First-principles data

compound & case & method & remark & result \\
\hline
Ir(cyclo[C(CH2CH2)CHCHCHCH])(cod) adsorbed on Ir(100) & cod: 1,5-cyclooctadiene & rev-vdW-DF2 & this method missed its lab check; an adsorbate's ring lies on the surface, and has nearly left its metal & formation energy (reference species: Ir(s), CH₄(g), H₂(g)) 10.86 eV \\
CH₃CH₂O on PF₃-precovered Rh(111) (3.0 PF₃/nm²) & slab cell with a surface area of 1.01 nm² & RPBE//rev-vdW-DF2 & the same calculation in rev-vdW-DF2 missed its lab check on clean surfaces & E_form (ref. CH₄(g), H₂O(g), H₂(g)) 2.40 eV; change in E_ads with respect to the pristine surface (positive = less strongly bound) 0.07 eV \\